formula & symmetry & functional & calculated band gap [eV] \\
\hline
CsThTe2Br & P21/m, #11 & DFT-HSE06 & 2.2 \\
barium platinum arsenide BaPtAs2 & P2/m, #10 & r2SCAN+rVV10 & 0.0 \\
NbSeCl & R3m, #160 & DFT-HSE06 & 1.5 \\
Cs4PbU3S12 & Im-3m & DFT-HSE06 & 1.3 \\